OH-terminated α-cristobalite SiO₂(101) with 4.9 OH nm⁻² as single silanols, reaction O-Si(NCO)3* + H2O → O-Si(NCO)2(OH)* + HNCO (co-reactant's ligand exchange; following O-H* + Si(NCO)4 → O-Si(NCO)3* + HNCO; the grafted Si is bonded to one O of the surface), 1.63 nm² cell | r2SCAN+rVV10 | saddle-point distance R(Si···O) of the bond formed in the reaction: 1.69 Å | saddle-point distance R(H···O) of the bond formed in the reaction: 1.09 Å | saddle-point distance R(H···N) of the bond formed in the reaction: 1.44 Å | transition-state O-H bond length, shorter of the two bonds broken: 1.09 Å | transition-state O-H bond length, longer of the two bonds broken: 1.38 Å | TS bond length of the scissile Si-N bond: 1.95 Å
bare monoclinic HfO₂(1̄11), reaction SiMe3(NHSiMe3) → SiMe3* + NHSiMe3* (dissociative adsorption), 1.31 nm² cell | r2SCAN+rVV10 | saddle-point distance R(Si···O) of the bond formed in the reaction: 1.82 Å | saddle-point distance R(N···Hf) of the bond formed in the reaction: 2.22 Å | TS bond length of the scissile Si-N bond: 2.04 Å